DFT results

With HSE06 on r2SCAN geometries, we obtain for a Zn atom (bonded to 4 O; 3.55 Å from the defect) at an O vacancy (charge 0; the missing O was bonded to 1 In and 3 Zn; nearest metals In at 1.5 Å, Zn at 1.7 Å, Zn at 2.4 Å, Zn at 2.4 Å and In at 3.4 Å) in amorphous InZnO_x (In/Zn = 1/1) (remark: such values missed their lab check; a learned potential made the glass) a ⁶⁷Zn quadrupolar coupling constant C_Q of 20.8 MHz.

With rev-vdW-DF2, we obtain for the elementary step MoO2(C2H5)F* + * → MoO2F* + C2H5* on Mo(110) a d(Mo–C) at the transition state for the bond being cleaved of 2.72 Å, a rigid-slab imaginary frequency at the first-order saddle point, given as a positive number of 114 cm-1, a Q_ads^TS (Bader, net) of -2.01 e and a zero-point vibrational energy correction to the forward reaction barrier of -0.02 eV.

Calculations on the jump of one host Si atom into a neighboring Si vacancy in diplatinum silicide in I4/mmm (4.08 Å jump with fractional vector -0.5, 0.5, -0.5) with LAK + a wind-force scattering model (remark: the same calculation in r2SCAN missed its lab check; the calculated sign isn't robust; its sign is often wrong in transition metals; the jump passes through an intermediate minimum) yield an electromigration wind-force coefficient K, Z*_wind × ρ, with j parallel to the jump vector (negative = force in the direction of electron flow) of 3 μΩ-cm.

With r2SCAN on r2SCAN+rVV10 geometries, we obtain for intact adsorbed iPrOH on clean (100) facet of the cubic polymorph of TaN (distorted structure) (coverage 0.65 per nm²) (remark: the thin slab distorts; the surface is metastable, as it has a lower form) a surface work function in the presence of the adsorbate of 2.74 eV.

Calculations on the aqueous cleavage of the Si-Cl bond of Si(OSiH3)3-Cl (a cluster model of SiO2 with leftover Cl) by water (helped by HF) (3 further explicit waters, etchant at 1 mol/L, associative path) with r2SCAN-D4/SMD//B3LYP-D4 (remark: this method missed its lab check) yield a Gibbs free energy barrier at 25 °C (largest rise from the reactants or any preceding minimum) of 56.9 kJ/mol and a common logarithm of the transition-state theory (TST) rate per bond per second in 1 molar etchant at 25 °C of 2.8.

With DFT (r2SCAN), we obtain for a F interstitial paired with Cl replacing C in 4H-carborundum in P6_3mc (in its lowest form at each charge) (remark: not checked against measurements) a minimum principal component of the elastic dipole tensor, charge state +2, Fermi level at the valence band maximum (positive for expansion) of 19.3 eV, an intermediate principal value of the elastic dipole tensor (positive = expansive) for charge state +2, Fermi level at the VBM of 25.5 eV and a largest principal elastic dipole component, q = +2, Fermi level referenced to and set at the VBM (positive sign for lattice dilation) of 31.9 eV.

Calculations on a substrate-free Hf0.5Zr0.5O2 film 5 cation layers thick, cut parallel to the (-111) plane of the monoclinic P21/c crystal (Hf and Zr in alternate planes, with 2 × (O replaced by 2 F) on each face per 44 Å² cell) with r2SCAN+rVV10 (remark: not checked against measurements) yield an average metal–oxygen bond distance for O bonded to 3 cations on the side with the lower vacuum level of 2.09 Å, an average Bader charge QB of oxygen with 3 neighbouring cations at the face where the vacuum level is lower of -1.29 e, an average metal–oxygen bond distance for O bonded to 4 cations on the side with the lower vacuum level of 2.19 Å and an average Bader charge QB of oxygen with 4 neighbouring cations at the face where the vacuum level is lower of -1.34 e.

Calculations on a Nb interstitial in elemental silicon (net spin 2 μB at charge +1 and 1 μB at charge 0) with hybrid DFT (HSE06) (remark: the carrier changes its orbital on the way; from an extrapolated curve; such barriers missed their lab check, and real ones can be far lower) yield a classical electron-capture energy barrier from the crossing of the configuration-coordinate curves, initial charge +1 of 0.76 eV and a classical h⁺ capture barrier (CCD curve crossing, q_initial = 0) of 1.01 eV.

With one-shot HSE06 on r2SCAN+rVV10 orbitals and geometries, we obtain for a substrate-free ZrO2 film 2 cation layers thick, cut parallel to the (110) plane of the non-polar Pbcn crystal (indexed on a 5.0 × 5.6 × 5.2 Å cell, bare, held to its symmetry) (remark: not checked against measurements; the Pbcn crystal isn't quite a minimum; keeps its phase only while its symmetry is held; the k-mesh can miss a band edge) a χ (bulk CBM, two-surface average) of 1.10 eV.

With r2SCAN+rVV10, we obtain for wurtzite Al0.67Sc0.33N with 4.17% of the anions replaced by As (stress-free, one quasi-random Al32Sc16N46As2 cell, single domain) (remark: not checked against measurements) a piezoelectric constant e33 of 2.02 C/m², a piezoelectric constant e31 of -0.61 C/m², a piezoelectric constant e15 of -0.26 C/m² and a piezoelectric modulus e31,f of a laterally clamped film of -1.60 C/m².

Calculations on a Mo atom (bonded to 6 C, and to Ni of the surface) of intact adsorbed Mo(CO)6 on clean (010) face of orthorhombic NiSi (Pnma, shortest axis b) (coverage 0.89 per nm²) with r2SCAN ΔSCF on r2SCAN+rVV10 geometries (remark: not checked against measurements; the thin slab distorts; the surface is metastable, as it has a lower form; at best metastable, as a reacted form is lower; a bond of the surface opens; less sure for a transition metal in a compound) yield a vacuum-referenced Mo 3d5/2 binding-energy shift from Mo bonded to 6 C in gas-phase molybdenum hexacarbonyl (using the adsorbate-free surface's work function) of -2.03 eV, an initial-state part of the Mo 3d5/2 shift (relative to Mo bonded to 6 C in gaseous hexacarbonylmolybdenum, after adding the adsorbate-free surface's work function) of 0.30 eV and a final-state (screening) part of the Mo 3d5/2 shift (relative to Mo bonded to 6 C in gaseous hexacarbonylmolybdenum, after adding the adsorbate-free surface's work function) of -2.33 eV.

Calculations on the reaction AlH2(N(CH3)3)* → AlH2* + N(CH3)3* on Al-terminated Al3Ti(110) with harmonic transition-state theory on r2SCAN+rVV10//rev-vdW-DF2 (remark: the same calculation in rev-vdW-DF2 missed its lab check on barriers) yield a log10 of the forward rate coefficient in s⁻¹ at 200 °C of 5.8, a log10 of the forward rate coefficient in s⁻¹ at 300 °C of 7.1, a log10 of the forward rate coefficient in s⁻¹ at 400 °C of 8.1 and a log10 of the site-normalized backward rate constant in s⁻¹ at unit coverages, 300 °C of 8.0.

Calculations on the ligand transfer F* + SiCl2(CH3)2 → Cl* + SiFCl(CH3)2, which hands Cl to a top La atom (originally bonded to 9 F) on (0001) facet of LaF3 (1.33 nm² cell) with r2SCAN+rVV10 (remark: this method missed its lab check on barriers; other bonds change too) yield an activation energy from the adsorbed state of 0.63 eV, a transition-state energy relative to the separated reactants of -0.06 eV, an Ea,rev (from the adsorbed products) of 1.32 eV and an effective activation energy Ea,eff (largest uphill climb from any state to a later one, desorption included) of 0.80 eV.

With RPBE//rev-vdW-DF2, we obtain for H atom transfer from adsorbed CNH2 to the Al-terminated θ-CuAl2(001) surface, leaving CNH* (remark: not checked against measurements) a reaction energy relative to isolated adsorbed species, without coadsorbate interactions of 0.19 eV.

Calculations on the reaction Si-O + NH3 → Si-NH2 + H-O of one molecule with one Si-O bond in a-SiOCN (11 at.% H, Si40O40N18C10H14 supercell) (at one 1.62 Å bond picked as typical, with the attacked Si bonded to 3 O and 1 N, and the leaving O to 2 Si at an angle of 120° to the bond) with r2SCAN+rVV10 (remark: the glass is a bond-switching model; the attacked bond doesn't fully break) yield a ZPE correction to the TS energy (relative to the gas-phase molecule and the empty glass) of 0.04 eV and a ΔE_ZPE for the reaction (starting from the free gas and the empty glass) of 0.11 eV.

With rev-vdW-DF2, we obtain for W in place of one Rh atom 0.2 Å below the Al/Rh-terminated RhAl(110) surface a height of W relative to the top atomic plane of the clean surface of 0.01 Å, an off-centre displacement of the tungsten atom of 0.20 Å, a d_min(W–Al) of 2.65 Å, a d_min(W–Rh) of 2.89 Å, a QTAIM charge of W of -1.20 e and a Δr_max (host atoms) of 0.10 Å.